First-principles data

At the HSE06@PBE level, the (110) surface of AlN (F-43m) (10.8 Å film) shows an ionization energy of 6.47 eV. Experiment gives AlN (P63mc) an ionisation energy of 9.5 eV (air-exposed epitaxial film, unchanged after sputter and anneal, synchrotron ARUPS).